DFT results

r2SCAN run on In₂O₃ with an amorphous structure, O atom (bonded to 4 In; 3.27 Å from the defect) at interstitial H (charge -1; as a hydroxyl; nearest metals In at 2.6 Å, In at 2.7 Å, In at 2.7 Å, In at 2.9 Å and In at 2.9 Å) (remark: such values missed their lab check; a learned potential made the glass; metals trap two of the electrons, and in HSE06 such forms are almost never as stable as charge +1; includes a lasting rearrangement of the glass) finished: ¹⁷O quadrupole coupling C_Q (eQV_zz/h) = -3.65 MHz, quadrupolar asymmetry = 0.14
HSE06 on r2SCAN geometries run on amorphous indium gallium oxide with an atomic In:Ga ratio of 1:5, O atom (bonded to 3 Ga at 1.82 to 1.96 Å), defect-free quenched configuration #8 (remark: such values missed their lab check; a learned potential made the glass) finished: ¹⁷O quadrupole coupling C_Q (eQV_zz/h) = 6.37 MHz
r2SCAN run on amorphous indium zinc oxide with an atomic In:Zn ratio of 1:3, O atom (bonded to 2 In and 1 Zn; 3.46 Å from the defect) at interstitial H (charge -1; as a hydroxyl; nearest metals In at 2.5 Å, Zn at 2.5 Å, Zn at 2.6 Å, Zn at 2.6 Å and Zn at 2.7 Å) (remark: such values missed their lab check; a learned potential made the glass; it may ionize in a larger cell; metals trap two of the electrons, and in HSE06 such forms are almost never as stable as charge +1; includes a lasting rearrangement of the glass) finished: ¹⁷O quadrupole coupling C_Q (eQV_zz/h) = 4.64 MHz, quadrupolar asymmetry = 0.11
LAK on r2SCAN geometries run on amorphous indium zinc oxide with an atomic In:Zn ratio of 1:1, O atom (bonded to 1 In and 2 Zn; 3.74 Å from the defect) at an O vacancy (charge 0; the missing O was bonded to 1 In and 2 Zn; nearest metals Zn at 1.4 Å, Zn at 1.7 Å, In at 1.9 Å, Zn at 3.4 Å and Zn at 3.5 Å) (remark: such values missed their lab check; a learned potential made the glass) finished: ¹⁷O quadrupole coupling C_Q (eQV_zz/h) = 4.48 MHz
LAK on r2SCAN geometries run on amorphous Ga-Zn oxide (Ga:Zn = 2:1), O atom (bonded to 2 Ga and 1 Zn; 3.02 Å from the defect) at an O vacancy (charge +2; the missing O was bonded to 2 Ga and 2 Zn; nearest metals Ga at 2.2 Å, Zn at 2.4 Å, Ga at 2.4 Å, Zn at 2.7 Å and Zn at 2.8 Å) (remark: such values missed their lab check; a learned potential made the glass) finished: ¹⁷O quadrupole coupling C_Q (eQV_zz/h) = 4.97 MHz
LAK on r2SCAN geometries run on amorphous gallium zinc oxide with an atomic Ga:Zn ratio of 1:1, O atom (bonded to 1 Ga and 3 Zn; 2.84 Å from the defect) at an O vacancy (charge +2; the missing O was bonded to 2 Ga and 1 Zn; nearest metals Zn at 2.0 Å, Ga at 2.2 Å, Ga at 2.9 Å, Zn at 3.3 Å and Ga at 3.5 Å) (remark: such values missed their lab check; a learned potential made the glass) finished: ¹⁷O quadrupole coupling C_Q (eQV_zz/h) = 1.68 MHz
r2SCAN run on amorphous indium gallium oxide with an atomic In:Ga ratio of 3:1, O atom (of a hydroxyl; neighbours In at 2.29 Å (which has 6 O), In at 2.40 Å (6 O), In at 2.44 Å (6 O); H at 0.981 Å; 0.98 Å from the defect) at interstitial H (charge +1; as a hydroxyl; nearest metals In at 2.5 Å, In at 2.7 Å, In at 2.9 Å, In at 3.2 Å and In at 3.3 Å) (remark: such values missed their lab check; a learned potential made the glass) finished: ¹⁷O quadrupole coupling C_Q (eQV_zz/h) = -5.56 MHz, quadrupolar asymmetry = 0.52
HSE06 on r2SCAN geometries run on amorphous Ga-Zn oxide (Ga:Zn = 1:2), O atom (bonded to 4 Zn at 1.96 to 2.06 Å), defect-free, quenched sample 3 (remark: such values missed their lab check; a learned potential made the glass) finished: ¹⁷O quadrupole coupling C_Q (eQV_zz/h) = 3.01 MHz
HSE06 on r2SCAN geometries run on amorphous indium gallium zinc oxide with an atomic ratio of In:Ga:Zn = 3:2:1, O atom (bonded to 3 In; 2.94 Å from the defect) at an O vacancy holding two H (charge +2; as one H on metal and a hydroxyl; the missing O was bonded to 2 In and 2 Ga; nearest metals Ga at 1.7 Å, In at 2.3 Å, In at 2.4 Å, Ga at 2.6 Å and In at 3.5 Å) (remark: such values missed their lab check; a learned potential made the glass) finished: ¹⁷O quadrupole coupling C_Q (eQV_zz/h) = 6.05 MHz
HSE06 on r2SCAN geometries run on amorphous indium gallium zinc oxide with an atomic ratio of In:Ga:Zn = 10:1:1, O atom (bonded to 3 In and 1 Zn at 1.95 to 2.56 Å), defect-free quenched configuration #7 (remark: such values missed their lab check; a learned potential made the glass) finished: ¹⁷O quadrupole coupling C_Q (eQV_zz/h) = 2.12 MHz
HSE06 on r2SCAN geometries run on amorphous indium gallium zinc oxide with an atomic ratio of In:Ga:Zn = 2:1:2, O atom (bonded to 2 In, 1 Ga and 1 Zn at 1.98 to 2.27 Å), defect-free quenched configuration #7 (remark: such values missed their lab check; a learned potential made the glass) finished: ¹⁷O quadrupole coupling C_Q (eQV_zz/h) = -2.30 MHz
LAK on r2SCAN geometries run on amorphous indium gallium oxide with an atomic In:Ga ratio of 2:1, O atom (neighbours Ga at 1.88 Å (which has 4 O), In at 2.10 Å (5 O), In at 2.12 Å (5 O); 3.07 Å from the defect) at an O vacancy holding one H (charge -1; as H on metal; the missing O was bonded to 2 In and 1 Ga; nearest metals Ga at 1.9 Å, In at 2.2 Å, In at 2.3 Å, In at 3.0 Å and In at 3.6 Å) (remark: such values missed their lab check; a learned potential made the glass; it may ionize in a larger cell; metals trap two of the electrons, and in HSE06 such forms are almost never as stable as charge +1; includes a lasting rearrangement of the glass) finished: ¹⁷O quadrupole coupling C_Q (eQV_zz/h) = 4.12 MHz, quadrupolar asymmetry = 0.19
r2SCAN run on amorphous indium gallium zinc oxide with an atomic ratio of In:Ga:Zn = 1:2:1, O atom (bonded to 1 In, 2 Ga and 1 Zn; to 1 In and 2 Ga without the defect; 1.97 Å from the defect) at an O vacancy with one H 3.9 Å away (charge -1; as H on metal; the missing O was bonded to 1 In and 2 Ga; the metals nearest to the vacant site are In at 1.4 Å, Ga at 1.7 Å, Zn at 2.2 Å, Ga at 2.8 Å and Zn at 3.6 Å) (remark: such values missed their lab check; a learned potential made the glass; metals trap two of the electrons, and in HSE06 such forms are almost never as stable as charge +1) finished: ¹⁷O quadrupole coupling C_Q (eQV_zz/h) = 3.57 MHz, quadrupolar asymmetry = 0.33
HSE06 on r2SCAN geometries run on amorphous In-Ga-Zn oxide (In:Ga:Zn = 1:3:6), O atom (bonded to 1 In and 2 Zn; 3.17 Å from the defect) at interstitial H (charge -1; as a hydroxyl; nearest metals Zn at 2.6 Å, Zn at 2.7 Å, Zn at 2.9 Å, Ga at 3.0 Å and In at 3.2 Å) (remark: such values missed their lab check; a learned potential made the glass; it may ionize in a larger cell; metals trap two of the electrons, and in HSE06 such forms are almost never as stable as charge +1) finished: ¹⁷O quadrupole coupling C_Q (eQV_zz/h) = 4.85 MHz
HSE06 on r2SCAN geometries run on amorphous indium gallium oxide with an atomic In:Ga ratio of 1:1, O atom (bonded to 2 In and 1 Ga; 2.85 Å from the defect) at interstitial H (charge -1; as a hydroxyl; nearest metals Ga at 2.3 Å, Ga at 2.5 Å, In at 2.6 Å, Ga at 2.6 Å and In at 2.9 Å) (remark: such values missed their lab check; a learned potential made the glass; metals trap two of the electrons, and in HSE06 such forms are almost never as stable as charge +1; includes a lasting rearrangement of the glass) finished: ¹⁷O quadrupole coupling C_Q (eQV_zz/h) = 5.11 MHz
HSE06 on r2SCAN geometries run on amorphous indium gallium zinc oxide with an atomic ratio of In:Ga:Zn = 4:1:1, O atom (bonded to 3 In at 2.04 to 2.18 Å), defect-free quenched configuration #6 (remark: such values missed their lab check; a learned potential made the glass) finished: ¹⁷O quadrupole coupling C_Q (eQV_zz/h) = 6.10 MHz